alpha-quartz SiO2 (P3221), interstitial N, charge 0, spin 1/2, about C1 symmetry by r²SCAN on HSE06 geometries -> total spin-up minus spin-down population of the N atoms 0.37 electrons, total spin-up minus spin-down population of the O atoms 0.61 electrons, total spin-up minus spin-down population of the Si atoms 0.02 electrons